DFT (r2SCAN) gives the Si–vacancy pair moving on the Zr sublattice in monoclinic ZrO2 (space group P21/c) (charge state -4) a migration barrier within the (0 1 -1) plane of 4.53 eV, an energy of the highest-lying transition state in which the impurity atom moves of 4.19 eV and an E_m (3D, upper bound) of 4.65 eV.
r2SCAN on a learned potential's paths gives Sr hopping between interstitial positions in strontium fluorapatite (Sr5(PO4)3F) (ion charge: 2, path: the easiest) a migration energy barrier of 1.46 eV.
HSE06 on a learned potential's paths gives Mg hopping between interstitial positions in chalcopyrite MgSiP2 (ion charge: 2, path: the easiest) a migration energy barrier of 0.25 eV.
CCSD(T) embedded in RPA+ gives Br hopping between interstitial positions in ordered zinc-blende InGaAs2 (charge state -1) (remark: The program warned of gap_may_close; not checked against measurements) a migration energy within the (0 0 1) plane of 1.01 eV.
hybrid DFT (HSE06) gives the Zr–vacancy pair moving on the B sublattice in zinc-blende BAs (space group F-43m) (charge state -2) an E_mig for 3D diffusion of 3.03 eV.
RPA+ on HSE06's orbitals predicts that Mn hopping between interstitial positions in zinc-blende BN (charge state 0, unpaired electrons: 1) (remark: If the spin changes on the way, to 3 unpaired electrons, the barrier in r2SCAN could be as low as 1.60 eV; If the spin changes on the way, to 3 unpaired electrons, the barrier in HSE06 could be as low as 1.38 eV; this method missed its lab check) has a barrier to long-range migration in 3D of 2.16 eV.
RPA+ on HSE06's orbitals predicts that the Ge–vacancy pair moving on the Si sublattice in 4H-SiC (charge state -2, unpaired electrons: 2) (remark: The program warned of gap_may_close and lost_moment; this method missed its lab check) has a migration energy within the (0 0 1) plane of 3.04 eV.
DFT (r2SCAN) predicts that Pd hopping between interstitial positions in O1 Zn1 (charge state 0) has an E_mig for 3D diffusion of 0.87 eV.
hybrid DFT (HSE06) predicts that Br hopping between interstitial positions in ordered crystalline InGaZnO4 (space group P2/m) (charge state +1) has a migration energy barrier along the [0 1 0] direction of 1.25 eV.
DFT (r2SCAN) gives In hopping between interstitial positions in polar orthorhombic HfO2 (space group Pca21) (charge state +1) a migration energy barrier along the [0 0 1] direction of 1.31 eV, an upper bound to the energy barrier for 2D migration in the (0 1 0) plane of 1.57 eV and an E_m (3D, upper bound) of 2.03 eV.
r2SCAN on a learned potential's paths predicts that V_Zn migration in Ba2 O3 Zn1 (space group C2/c) (ion charge: 2, path: the easiest) has a migration energy barrier of 3.38 eV.
CCSD(T) embedded in RPA+ gives N migration by the interstitial mechanism in Al2O3 (θ-phase, charge -3) (remark: this method missed its lab check) a diffusion barrier along [0 1 0] of 1.50 eV.
r2SCAN on a learned potential's paths predicts that V_La migration in G-type La2Si2O7 (ion charge: 3, path: the easiest) has a migration energy barrier of 2.31 eV.
RPA+ on HSE06's orbitals gives V_O migration in rutile SnO2 (charge state +2) (remark: not checked against measurements) an E_m (second-shortest jump, 2.92 Å) of 1.40 eV.
r2SCAN+rVV10 on a learned potential's paths gives V_La migration in La1 Te3 (space group Cmcm) (path: the easiest) a migration energy barrier of 2.25 eV.
hybrid DFT (HSE06) gives F hopping between interstitial positions in orthorhombic Si2N2O (space group Cmc21) (charge state -1) a migration energy barrier along the [0 0 1] direction of 0.95 eV.